Computed values

compound, system, method, remark, harmonic free energy of adsorption at 10 Pa (200 °C) [eV], harmonic free energy of adsorption at 10 Pa (300 °C) [eV], harmonic free energy of adsorption at 10 Pa (400 °C) [eV]
CoH(PF₃)₄ adsorbed on CoSi(100) exposing both Co and Si atoms, -, optB88-vdW//rev-vdW-DF2, the same calculation in rev-vdW-DF2 missed its lab check on binding energies, 0.39, 0.66, 0.94
"CH₃NH₂ adsorbate on Al₃Ti(110), Al-terminated", -, r²SCAN+rVV10//rev-vdW-DF2, the same calculation in rev-vdW-DF2 missed its lab check on binding energies, 0.10, 0.34, 0.58
MoO2(acac)2 adsorbed on Mo(321), acac: acetylacetonate, rev-vdW-DF2, "this method missed its lab check on binding energies; some starts fell apart, so it may be short-lived", -5.12, -4.76, -4.41
SiH₂I₂* on tetragonal MoSi₂(110) (Mo/Si termination), -, rev-vdW-DF2, this method missed its lab check on binding energies, -1.56, -1.30, -1.04
chd adsorbed on Si-terminated C49-TiSi2(021) (axes a < c < b), "chd: 1,3-cyclohexadiene", r²SCAN+rVV10//rev-vdW-DF2, the same calculation in rev-vdW-DF2 missed its lab check on binding energies, -0.21, 0.08, 0.35
Ru(EtCp)(dmpd) adsorbed on Ru(10-15), "dmpd: 2,4-dimethylpentadienyl", rev-vdW-DF2, this method missed its lab check on binding energies, -2.82, -2.54, -2.26
AlH2(N(CH3)2) adsorbed on Al-terminated γ-TiAl(110), -, r²SCAN+rVV10//rev-vdW-DF2, the same calculation in rev-vdW-DF2 missed its lab check on binding energies; the slab's lower magnetic state isn't used, -1.15, -0.87, -0.60
CO2 adsorbed on Al/Rh-terminated RhAl(110), -, r²SCAN+rVV10//rev-vdW-DF2, the same calculation in rev-vdW-DF2 missed its lab check on binding energies, 0.62, 0.87, 1.11
W(110) with adsorbed CHCCHCHCCH, -, r²SCAN+rVV10//rev-vdW-DF2, the same calculation in rev-vdW-DF2 missed its lab check on binding energies, -7.86, -7.52, -7.18
cyclo[C(CH₂)CHCHCHCH] ring adsorbed on Si-terminated PtSi(011) (b < a < c setting), -, r²SCAN+rVV10//rev-vdW-DF2, the same calculation in rev-vdW-DF2 missed its lab check on binding energies, -1.86, -1.57, -1.29
SiCl3CH3 adsorbed on Ni(111), -, rev-vdW-DF2, this method missed its lab check on binding energies, 0.72, 0.95, 1.18
Co(0001) with adsorbed Co(CH₂CHCH₂)(CO)₃, -, rev-vdW-DF2, this method missed its lab check on binding energies, -1.13, -0.83, -0.53
Ir(111) with adsorbed ZnCl₂, -, RPBE//rev-vdW-DF2, the same calculation in rev-vdW-DF2 missed its lab check on binding energies, 0.61, 0.85, 1.08
Rh(111) with adsorbed Al(CH₃)₃, -, r²SCAN+rVV10//rev-vdW-DF2, the same calculation in rev-vdW-DF2 missed its lab check on binding energies; the slab's lower magnetic state isn't used, -1.28, -1.01, -0.73
Al(C₂H₅)₂F adsorbed on IrAl(110) exposing both Al and Ir atoms, -, RPBE//rev-vdW-DF2, the same calculation in rev-vdW-DF2 missed its lab check on binding energies, 0.57, 0.88, 1.18
RuI₃ on the Ru/Si-terminated CsCl-type RuSi(110) surface, -, optB88-vdW//rev-vdW-DF2, the same calculation in rev-vdW-DF2 missed its lab check on binding energies, -3.65, -3.34, -3.03